Formula, Symmetry, System, Theory, Remark, Result
Pb2AsI, R3m, "neutral As-on-Pb antisite (3-fold site), 28-atom cell", MVS, -, density of states within about 0.4 eV of the Fermi energy 0.143 states/eV per atom
HfTaNb6 intermetallic, No. 38, "manganese incorporated on the tantalum sublattice (MnTa), with 16.7% manganese", DFT-PBEsol, -, density of states within about 0.4 eV of the Fermi energy 1.346 states/eV per atom
NbRh intermetallic, No. 123, "hafnium incorporated on the niobium sublattice (HfNb), substituted fraction x = 1/16", r2SCAN+SOC, -, density of states within about 0.4 eV of the Fermi energy 0.826 states/eV per atom
Fe3Co, I4/mmm, "neutral Co vacancy, 32-atom cell", DFT-PBEsol, -, density of states within about 0.4 eV of the Fermi energy 0.846 states/eV per atom; spin polarization near EF 9.54 %; net spin magnetisation per cell 69.4 μ_B; maximum atom-resolved spin moment 2.587 μ_B
SrPt4B (strontium platinum boride), No. 191, "neutral missing platinum atom (VPt) (13-fold site), 36-atom host supercell", HSE12s, -, density of states within about 0.4 eV of the Fermi energy 0.325 states/eV per atom
Pd2Au2Zn, Fmmm, -, DFT-PBEsol, -, density of states within about 0.4 eV of the Fermi energy 0.288 states/eV per atom
Zr3O (zirconium oxide), No. 167, "niobium incorporated on the zirconium sublattice (NbZr), substituted fraction x = 1/24", DFT-PBEsol, -, density of states within about 0.4 eV of the Fermi energy 0.635 states/eV per atom
HfNi6Sn intermetallic, No. 123, "gallium incorporated on the tin sublattice (GaSn), substituted fraction x = 1/4", DFT-r2SCAN, "doubtful: the average over energy may be far from the value at the Fermi level itself, and can even change the other way", density of states within about 0.4 eV of the Fermi energy 0.635 states/eV per atom
Mg4Ag3Ge, R-3m, "neutral Ge vacancy, 32-atom cell", DFT-HSE06, -, density of states within about 0.4 eV of the Fermi energy 0.267 states/eV per atom
SrRuP (strontium ruthenium phosphide), No. 129, "neutral missing strontium atom (VSr), 24-atom host supercell", vdW-DF3-opt2, -, density of states within about 0.4 eV of the Fermi energy 0.547 states/eV per atom
AgCu2AuSn2 intermetallic, No. 15, "magnesium incorporated on the silver sublattice (MgAg), substituted fraction x = 1/6", optPBE-vdW, -, density of states within about 0.4 eV of the Fermi energy 0.339 states/eV per atom
As1 La2 N2 Ni4 P1, No. 38, -, MS1, -, density of states within about 0.4 eV of the Fermi energy 0.618 states/eV per atom